[r2SCAN+rVV10] RuVSe₄ (P1): electrons per atom (filled shells, Ru 4d) = 6.9, band centre from the Fermi level (filled shells, Ru 4d) = -3.20 eV, electrons per atom (filled shells, V 3d) = 3.8, band centre from the Fermi level (filled shells, V 3d) = -2.54 eV, electrons per atom (filled shells, Se 4p) = 4.3, band centre from the Fermi level (filled shells, Se 4p) = -3.52 eV
[DFT-HSE06] Zr₂Pt₂GaBi (I4̄2d), Bi vacancy defect: transition level above valence band (-2/-3) = 1.15 eV, transition level below conduction band (-2/-3) = 0.10 eV
[r2SCAN+rVV10] LaCuBi2 (P4/nmm): elastic constant (C44) = 13.8 GPa
[r2SCAN + SOC] Mn2Rh9Zn (P4/mmm): magnetic anisotropy constant = -0.75 MJ/m³, magnetic anisotropy energy = -0.38 meV per magnetic atom
[DFT-r2SCAN] SrPt₂B₂C (I4/mmm): field gradient Vzz (Pt) = 31.6 ×10²¹ V/m², field gradient's asymmetry (Pt) = 0.00
[DFT-r2SCAN] Ba2Ir2Al3 (C2/m): field gradient Vzz (Ir) = -30.8 ×10²¹ V/m², field gradient's asymmetry (Ir) = 0.96
[DFT-HSE06] α-YSF (P4/nmm), Eu on Y's site: transition level above valence band (0/-1) = 1.54 eV, transition level below conduction band (0/-1) = 0.74 eV
[HSE06 + SOC] Cu₂ZrSeS₂ (C2/m), holes in the valence band: highest power factor over relaxation time (300 K) = 8.9 ×10¹⁰ W/(m K² s)
[DD-RSH-CAM] Tl2GeSe3 (P-1), Se on Tl's site, site 2i at 0.11 0.44 0.33: transition level above valence band (+1/-1) = 0.83 eV, transition level below conduction band (+1/-1) = 0.91 eV
[r2SCAN with HSE06 band edges] Mg4TiN4 (P-1), O on N's site, site 2i at 0.34 0.32 0.53 (remark: further charges may be stable): transition level above valence band (+1/0) = 2.74 eV
[r2SCAN + SOC] MnGeOS (P4/nmm): magnetic anisotropy constant = -0.32 MJ/m³, magnetic anisotropy energy = -0.13 meV per magnetic atom
[DFT-r2SCAN] RbGaH₂ (Pnma): electron polaron mass = 0.35 m_e